DFT results

TM run on NaBaAgGeSe4 (I-4) (remark: doubtful) finished: conduction-band effective mass = 0.23 m0
DFT (PBEsol) run on NaLi3H4Se4 (C2) finished: conduction-band effective mass = 0.36 m0
r2SCAN meta-GGA run on Hf₄Se₇S (#8) (remark: doubtful) finished: conduction-band effective mass = 0.56 m0
mBEEF run on InGeBiS (#156) finished: conduction-band effective mass = 0.32 m0
vdW-DF-cx run on Sr2YAgSe4 (P2/m) finished: conduction-band effective mass = 0.42 m0
r²SCAN+rVV10 run on GaCdAsSe (#160) finished: conduction-band effective mass = 0.05 m0
v2-sregTM run on Ca2MgSe3 (Immm) (remark: doubtful) finished: conduction-band effective mass = 0.41 m0
SOGGA run on AsSeBr (R3m) finished: conduction-band effective mass = 0.34 m0
r2SCAN meta-GGA run on AlIn₂As₂P (#8) finished: conduction-band effective mass = 0.08 m0
DFT-LDA run on Ca₄N₂HI (#166) finished: conduction-band effective mass = 0.68 m0
r2SCAN meta-GGA run on In₄Ca₂S₇O (#160) finished: conduction-band effective mass = 0.29 m0
DFT-LDA run on GaAlMg₂As₂O₂ (#7) finished: conduction-band effective mass = 0.16 m0
DFT (PBEsol) run on Ir₄P₄Te₃S (#146) finished: conduction-band effective mass = 0.58 m0
DFT (PBEsol) run on InAuHf (#216) finished: conduction-band effective mass = 0.30 m0
MGGAC run on Al₂Mg₂S₂Se₃ (#164) finished: conduction-band effective mass = 0.42 m0
r²SCAN+D3(BJ) run on YLiCl₄ (#12) (remark: doubtful) finished: conduction-band effective mass = 1.18 m0
DFT-LDA run on HgBa₂O₂Br₂ (#12) finished: conduction-band effective mass = 0.49 m0
TASK run on RaS₂ (#15) (remark: doubtful) finished: conduction-band effective mass = 0.57 m0
mBJ run on sodium zinc arsenate (NaZnAsO₄) (#82) finished: conduction-band effective mass = 0.61 m0
r²SCAN+D3(BJ)-ATM run on BiTaBaO₆ (#149) finished: conduction-band effective mass = 0.51 m0
r2SCAN meta-GGA run on Sr2AsCl (R-3m) finished: conduction-band effective mass = 0.46 m0
DFT (PBEsol) run on SnSi5 (Imm2) (remark: doubtful: the gap is so narrow that the bands may be inverted) finished: conduction-band effective mass = 0.26 m0
GLLB-SC run on ZnHgCd₂Se₃S (#25) finished: conduction-band effective mass = 0.08 m0
r2SCAN meta-GGA run on Zn5STe4 (Imm2) finished: conduction-band effective mass = 0.14 m0